Sc2GaAlN4 in P4/mmm, +2.4% biaxial strain in the (001) plane by r2SCAN => computed VBM–CBM gap 0.83 eV
Zr3ZnIn2 in P4/mmm by HSE06 => computed VBM–CBM gap 0.00 eV
Ti3MoSi2 in Fmm2, +2% axial strain in the [010] direction by r2SCAN => mean atomic volume 15.2 Å3/atom
Ge3Sn in R-3m by r2SCAN => mean atomic volume 25.8 Å3/atom
wurtzite ZnS in P63mc, +1.5% shear strain between [0001] and [11-20] by GLLB-SC => computed Eg^dir 3.712 eV [measured: unstrained ZnS (2H, P63mc): band gap = 3.91 eV (2 K, gap at Gamma)]
Na4InI5 in Immm, in the Na4AgI5 lattice by PET-MAD-S 1.6 (machine-learned potential) => lowest optical phonon frequency at Γ (imaginary shown as negative) 24.15 cm-1
Ti2RuMoN4 in P-6m2 by PET-OMAD-S (machine-learned potential) (remark: without LO-TO splitting) => ω_max(Γ) 595 cm-1
thortveitite-type Cd2V2O7 by r2SCAN => Hill shear modulus 29.65 GPa, Hill-averaged Young's modulus 80.60 GPa, Poisson's ratio νH in the Hill approximation 0.359, polycrystalline longitudinal elastic wave velocity vl 5.375 km/s, transverse acoustic velocity vT in polycrystalline form 2.520 km/s
MgB2C2 in Pnnm, at 15 GPa by r2SCAN => longest Mg–neighbour distance in the first coordination sphere 2.374 Å, relative change in volume ΔV/V0 -9.668 %
GeSi3 in P-4m2, [100], [001] shear strain component = +1.5% by PET-OMat-S (machine-learned potential) => strain energy 1.109 meV per atom, shearing stress (τ) 1.079 GPa
CaSnTe2 in P4/mmm by HSE06 => computed VBM–CBM gap 0.65 eV
Al5As4Sb in I-4m2 by PET-MAD-S 1.6 (machine-learned potential) => E_f -0.52 eV per atom